{"formula": "MnRhAl2", "sg": "P4/mmm", "xc": "DFT (r2SCAN)", "volume [Å³/atom]": 13.5}
{"formula": "hexagonal B2LaNi8Sr", "sg": "P6/mmm, no. 191", "xc": "DFT (r2SCAN)", "volume [Å³/atom]": 12.8}
{"formula": "monoclinic Al2Br8Cu", "sg": "C2/m, no. 12", "xc": "r2SCAN+U+rVV10", "volume [Å³/atom]": 30.3}
{"formula": "tetragonal AlRhZn2", "sg": "I-4m2, no. 119", "xc": "DFT (r2SCAN)", "volume [Å³/atom]": 13.6}
{"formula": "orthorhombic Ba7SbSe5", "sg": "Cmcm, no. 63", "xc": "r2SCAN+rVV10", "volume [Å³/atom]": 38.5}
{"formula": "orthorhombic IrPdZr2", "sg": "Amm2, no. 38", "xc": "DFT (r2SCAN)", "volume [Å³/atom]": 18.6}
{"formula": "monoclinic Bi3GePt2", "sg": "Pm, no. 6", "xc": "r2SCAN+rVV10", "volume [Å³/atom]": 24.2}
{"formula": "monoclinic As2BaCu3", "sg": "C2/m, no. 12", "xc": "DFT (r2SCAN)", "volume [Å³/atom]": 19.4}